When TiNiSiO5 [P1] is calculated with r2SCAN+U, the calculated smallest valence-to-conduction band separation at the same k-point is 2.52 eV.